Calculated properties

a-InGaZnO (In:Ga:Zn = 10:1:1), In atom (bonded to 4 O; to 5 O without the defect; 2.50 Å from the defect) at an O vacancy (charge 0; the missing O was bonded to 4 In; nearest metals In at 1.4 Å, In at 2.1 Å, In at 2.2 Å, In at 2.5 Å and In at 3.8 Å) | HSE06 on r2SCAN geometries (remark: such values missed their lab check, which had only other elements; a learned potential made the glass; it may ionize in a larger cell) | ¹¹⁵In C_Q: 131 MHz
a-InGaZnO (In:Ga:Zn = 3:2:1), In atom (bonded to 5 O; 3.87 Å from the defect) at interstitial H (charge +1; as a hydroxyl; nearest metals In at 2.6 Å, In at 2.6 Å, Ga at 2.6 Å, Ga at 2.7 Å and In at 3.0 Å) | HSE06 on r2SCAN geometries (remark: such values missed their lab check, which had only other elements; a learned potential made the glass) | ¹¹⁵In C_Q: 238 MHz
amorphous In-Zn-O with In:Zn = 2:1, In atom (bonded to 5 O; 3.77 Å from the defect) at an O vacancy holding two H (charge 0; as two H on metals; the missing O was bonded to 2 In and 2 Zn; nearest metals Zn at 2.1 Å, In at 2.3 Å, In at 2.5 Å, In at 3.0 Å and Zn at 3.3 Å) | DFT (r2SCAN) (remark: such values missed their lab check, which had only other elements; a learned potential made the glass; includes a lasting rearrangement of the glass) | ¹¹⁵In C_Q: -293 MHz | ηQ: 0.49
amorphous In-Zn-O with In:Zn = 1:1, In atom (bonded to 6 O; 3.17 Å from the defect) at interstitial H (charge +1; as a hydroxyl; nearest metals Zn at 2.5 Å, Zn at 2.5 Å, In at 2.7 Å, In at 3.0 Å and In at 3.0 Å) | DFT (r2SCAN) (remark: such values missed their lab check, which had only other elements; a learned potential made the glass) | ¹¹⁵In C_Q: -224 MHz | ηQ: 0.38